Calculated properties

| Compound | Symmetry | Theory | Shear modulus μ [GPa] | Young's modulus E [GPa] | Lateral contraction ratio ν | Mass density [g/cm³] | Bulk modulus (K) [GPa] | Universal anisotropy factor AU |
|---|---|---|---|---|---|---|---|---|
| Hf3NiIr2Ga2Al | No. 38 | DFT-r2SCAN | 89.6 | 231 | 0.29 | 13 | 179 | 0.40 |